DFT results

vdW-DF2 run on Sb3AsSe6 (space group #11), isolated sheet, number of layers: 1 finished: electron affinity = 4.7 eV
r2SCAN meta-GGA run on Cd2ZnSe3, (110) film, about 8 Å thick ({21-30} on the underlying hexagonal axes) finished: electron affinity = 3.9 eV
HISS run on ZrTeS4, neutral tellurium vacancy defect in a sheet, 36-atom supercell finished: electron affinity = 6.8 eV
AM05 run on CaAlSiH(11-20) slab (space group #156), 4.1 Å slab finished: electron affinity = 3.4 eV
DFT-LDA run on MnBr2 (space group #186), isolated sheet, 3-layer slab finished: electron affinity = 4.9 eV
r2SCAN+D3(BJ) run on Cu2HfSe3 (space group P21/m), sheet, 2 layers finished: electron affinity = 4.3 eV
WC run on SnInS2Br (space group #11), isolated sheet, 2-layer slab finished: electron affinity = 4.5 eV
HSE06 hybrid DFT run on lisiguangite (CuPtBiS3), (001) surface, 12.5 Å slab finished: electron affinity = 4.0 eV